LuCuS2 in No. 62 by HSE06 → computed min. direct gap 2.78 eV
Li2HfN2 in No. 164 by an optimally tuned hybrid with spin-orbit coupling → computed band gap Eg 3.04 eV
Hg3HfSe2F6 in No. 164 by r2SCAN+D4 → theoretical density 7.03 g/cc, ΔE vs. competing phases 103 meV atom⁻¹
mercuric molybdate in No. 88 by r²SCAN → theoretical density 7.68 g/cc, ΔE vs. competing phases 33 meV atom⁻¹, cohesive energy per atom 4.45 eV atom⁻¹
CsCl-type tin antimonide in No. 221 by r2SCAN, from the optical spectrum → ωp,intra 10.38 eV
Cs3BiF6 in No. 225 by HSE06 → net magnetization 0.00 μB per atom
disodium tetratellurite in No. 2 by strained cells' stresses (r2SCAN) → P-wave modulus M as provided to AMSET 56 GPa
AlRhV2O8 in Cm by r²SCAN → high-frequency relative permittivity 7.58, wavenumber of the lowest optical phonon at the Γ point 90 1/cm, lowest polar transverse optical phonon frequency ωTO 114 1/cm, static birefringence Δn(0) 5.18
mercury(II) fluoride in No. 189 by r2SCAN+D4 → net magnetization 0.00 μB per atom
Ti6Ru7Sb3 in No. 156 by r²SCAN → root mean square Fermi velocity 1.04 10⁵ m/s
LuRh6Ge4 in P-6m2 by r²SCAN → E_form -0.75 eV atom⁻¹
Cs3PdH in Pm-3m by r²SCAN → highest zone-centre vibrational wavenumber excluding the longitudinal-optical (LO) shift 642 1/cm, frequency of the most intense IR-active mode 642 1/cm, ratio of strongest-line to total infrared intensity (I_max/I_tot) 95 %, IIR of the most intense line 4318 km/mol per formula unit, total IR intensity per unit volume 23.41 km/mol per Å³
Cs2PdCl2F3 in P4/mmm by HSE06 → computed band gap Eg 1.45 eV
rubidium niobate in No. 160, start: r²SCAN by GW (G0W0@r2SCAN) → computed band gap Eg 4.35 eV
LiReIr4Zn2 in No. 187 by r²SCAN → theoretical density 16.30 g/cc, ΔE vs. competing phases 83 meV atom⁻¹, cohesive energy per atom 5.27 eV atom⁻¹, density of states at the Fermi level 0.69 per eV per atom
TaNb5As4Se10 in No. 107 by the Wannier-Mott model (on r2SCAN's masses and permittivity) → a_exc (Wannier-Mott) 30.9 angstrom, Wannier–Mott exciton Rydberg energy Ry* 0.012 eV